Simulation summary

Q: What does DFT-PBE give for half-Heusler ThRhSb?
A: The mean atomic volume is 25 Å³ per atom.

Task: estimate the DFT-r2SCAN result for hexagonal VCrB4 (P6/mmm).
Answer: max. atomic moment 2.26 μ_B, μ_0M_s 0.00 T, magnitude of the spin polarisation of the Fermi-level density of states 0.0 % and E(lowest non-FM order) − E(FM) -17 meV per magnetic atom

Task: estimate the r²SCAN+U result for orthorhombic Ba4MnTaO8 (Cmmm).
Answer: theoretical smallest direct gap 1.67 eV

Q: What does DFT-r2SCAN give for β-TiCu4?
A: The net spin moment is 0.0 μ_B/atom.

Q: What does DFT-r2SCAN give for triclinic Mn3O2(SO4)2 (P-1)?
A: The mean atomic volume is 12 Å³ per atom.

Task: estimate the DFT-r2SCAN result for orthorhombic Gd6Cu2Al (Immm).
Answer: density 7.63 g/cc, formation energy with respect to competing phases 34 meV/atom, atomization energy per atom 4.11 eV per atom and electronic DOS g(EF) 0.86 per eV per atom

Task: estimate the DFT-r2SCAN result for hexagonal rhenium tetraboride (P6_3/mmc).
Answer: bulk modulus K 323 GPa

Task: estimate the r²SCAN+rVV10 result for cubic perovskite cesium calcium chloride.
Answer: theoretical band gap 6.1 eV

Q: What does r²SCAN+U give for KFe2F6 (P-31c)?
A: The E_form is -2.7 eV per atom.

Q: What does DFT-PBE give for rhombohedral NaGd2CF3 (R3m)?
A: The net spin moment is 0.0 μ_B/atom.

Task: estimate the HSE06 with spin-orbit coupling result for Cu2PdCl4 (P21/c).
Answer: bandgap calculated using HSE06 with SOC 1.24 eV, HSE06 spin-splitting energy ΔE at the VBM 0.000 meV, HSE06 valence-band-edge Rashba constant 0.00 eV Å, HSE06 spin splitting at the conduction band minimum 0.000 meV, Rashba parameter at the conduction band minimum (HSE06) 0.00 eV Å and HSE06 VBM valley splitting 0.000 meV

Task: estimate the DFT-r2SCAN result for tetragonal MnZnSn2As4 (I-4).
Answer: net spin moment 0.0 μ_B/atom